DFT results

crystal & symmetry & case & method & avg. m$_h$* at the HSE06 level [m₀] \\
\hline
monoclinic In$_5$As$_3$Se$_3$ & Cm, #8 & carriers: holes & HSE06 with spin-orbit coupling where it matters, averaged at 300 K, over all directions & 0.50 \\
kesterite AgCuZnSnSe$_4$ & - & - & HSE06 with spin-orbit coupling where it matters, averaged at 300 K, over all directions & 0.74 \\
PbPtSe & P213 & - & HSE06 with spin-orbit coupling where it matters, averaged at 300 K, over all directions & 0.27 \\
triclinic AgAsO$_3$ & P$\bar{1}$, #2 & carriers: holes & HSE06 with spin-orbit coupling where it matters, averaged at 300 K, over all directions & 3.63 \\
monoclinic Ag$_2$CdGeTe$_2$S$_2$ & C2, #5 & - & HSE06 with spin-orbit coupling where it matters, averaged at 300 K, over all directions & 0.58 \\
orthorhombic ZnAl$_2$GeN$_4$ & Pmn2$_1$, #31 & - & HSE06 with spin-orbit coupling where it matters, averaged at 300 K, over all directions & 1.76 \\
cubic ordered ZnTe$_{0.875}$Se$_{0.125}$ & F$\bar{4}$3m, #216 & - & HSE06 with spin-orbit coupling where it matters, averaged at 300 K, over all directions & 0.47 \\
orthorhombic BeGeN$_2$ & Pna2$_1$, #33 & - & HSE06 with spin-orbit coupling where it matters, averaged at 300 K, over all directions & 1.25 \\